Simulation summary

When PtSe2 (P-3m1) is measured, the density is 9.53 g/cm³. According to PBEsol, PtSe2 (Pa-3) has a mass density of 10.13 g/cm^3, a ⟨dNN⟩ of 2.532 Å, a cell length a of 6.140 Å and a mean separation ⟨d⟩ between platinum and its 6 closest neighbors of 2.532 Å.

According to revPBE, the (100) surface of IrCoSi2 (P21) (4.6 Å film) has an ionization potential (IP) of 4.64 eV.

At the PBE level, Cd substituting for In (site 4 of 6) in In3As2Sb (Cm) (8.33% Cd) shows a cell length a of 23.41 Å, a lattice parameter b of 4.436 Å, a c of 7.787 Å, an average bond length at the dopant site (4 nearest neighbors) of 2.723 Å and a per-atom volume change ΔV/V0 of -0.481 %.

Experimentally, HfO2 (phase not stated) has an electron affinity of 2.7 eV. According to HSE06@PBE, the (010) facet of monoclinic hafnium oxide (10.4 Å film) has an E_vac − E_CBM of 1.60 eV.

At the rev-vdW-DF2 level, an I atom occupying a S lattice site in trigonal ZrPtSSe₃ (P3m1, trigonal) (1 in 4) (remark: doubtful) shows an electronic density of states near the Fermi level (within about 0.4 eV) of 0.244 states/eV per atom.

According to PBEsol, the (111) facet of L12 AlFe₃ (Pm3̄m, cubic) (10.4 Å film) has a WF of 4.91 eV.

At the r2SCAN level, a Ru atom occupying a Ni lattice site in L12 NiPt₃ (Pm3̄m, cubic) (1 in 8) shows a cell length a of 3.860 Å, an average bond length at the dopant site (12 nearest neighbors) of 2.737 Å and a per-atom volume change ΔV/V0 of 0.662 %.

According to SevenNet-0 (machine-learned potential), orthorhombic Mg₃ZnS₃O (Amm2, orthorhombic) (remark: doubtful: the cell and its end members may not have kept one structure) has a mixing enthalpy with respect to Cmmm Mg₃ZnO₄ and Cmmm Mg₃ZnS₄ of 35.05 meV per atom.